{"formula": "Pd₄Pt₂Au₃Bi", "sg": "No. 44", "xc": "r2SCAN+rVV10", "formation energy from the elements [eV/atom]": -0.12}
{"formula": "CuPN2", "sg": "I-42d", "case": "Li on Cu's site", "xc": "the study of a defect (r2SCAN+rVV10, against HSE06's band edges, with one trapped carrier's self-interaction removed)", "energy of formation of the defect with the Fermi energy at the gap centre, in the growth limit that favours it [eV]": 0.28}
{"formula": "ordered LuScGa₀.₂₅Al₁.₇₅O₆", "sg": "No. 88", "xc": "DFT-HSE06", "computed bandgap [eV]": 6.04}
{"formula": "TiTcSi", "sg": "P-62m", "case": "(10-11) surface", "xc": "DFT (LDA)", "surface energy γ [J/m2]": 3.06}
{"formula": "W₅N₆", "sg": "No. 193", "xc": "r2SCAN+rVV10", "volumetric mass density [g/cm3]": 14.50, "E_hull (compound itself excluded from the hull) [meV per atom]": -3, "E_coh [eV/atom]": 7.01, "density of states at the Fermi energy [per eV per atom]": 0.07}
{"formula": "HfZr₂Si(201) slab", "sg": "No. 86", "xc": "DFT-r2SCAN", "workfunction [eV]": 3.50}
{"formula": "Be₁₃C₅N₂", "sg": "No. 160", "xc": "DFT-r2SCAN", "V/N [Å3/atom]": 6.8}
{"formula": "CoOF", "sg": "No. 31", "xc": "r2SCAN+U", "V/N [Å3/atom]": 10.5}
{"formula": "CaCu₃(011̄2) slab", "sg": "No. 166", "xc": "DFT-r2SCAN", "surface energy γ [J/m2]": 1.02}
{"formula": "TlGeVO₅", "sg": "No. 144", "xc": "DFT-HSE06", "computed direct band gap [eV]": 3.91}
{"formula": "YVO3", "sg": "Pnma", "xc": "r2SCAN+U", "K0 [GPa]": 198}
{"formula": "HgTiO3", "sg": "R-3c", "case": "(10-11) surface", "xc": "DFT-r2SCAN", "surface energy γ [J/m2]": 0.79}